Within rev-vdW-DF2, Te3As4 in R-3m (under uniaxial strain of -1.5% in the [0001] direction) is found to have a volume of 26 Å³ per atom.
AuV2 in C2/m (under biaxial strain of +1% in the (100) plane, other dimensions fixed) was studied in HSE06, where its density of states within about 0.2 eV of the Fermi level equals 0.622 states/eV per atom, its energy relative to the unstrained cell equals 3.631 meV/atom and its mean in-plane stress, positive in tension equals 3.915 GPa.
Within r2SCAN, Ga3Rh4Mg in Cmmm is found to have a formation energy of -0.8 eV per atom.
Within r2SCAN+D3(BJ), PtNO2F6 in Cmmm (at 8 GPa) is found to have a lattice constant a of 6.074 Å, a lattice constant b of 6.576 Å, a lattice constant c of 5.322 Å, a density of 5.548 g/cm³, a mean distance to the nearest neighbour of 1.661 Å and a shortest distance from O to its first shell of neighbours of 1.129 Å.
Within rSCAN, BaHgCu2P2 in P-3m1 is found to have a calculated band gap of 0.0 eV.
Within PBEsol, MnNi3Lu2Ge4 in P-4m2 is found to have a formation energy of -0.6 eV per atom.
Within r2SCAN+SOC, Mo15Ta in Pm-3m (under biaxial strain of +1.5% in the (001) plane, other dimensions fixed) is found to have a density of states within about 0.4 eV of the Fermi level of 0.574 states/eV per atom.
Within LDA, NiCoCaSi2 in I-4 is found to have a density of states within about 0.4 eV of the Fermi level of 0.629 states/eV per atom and a largest spin moment on one atom of 0.001 μB.